{"compound": "chemisorbed O atom on cyclopentadienyl-modified Ru(101̄5) (1.8 ligands/nm²)", "system": "surface cell area 1.69 nm²", "method": "rev-vdW-DF2", "shortest bond from adsorbate O to surface Ru [Å]": 1.90}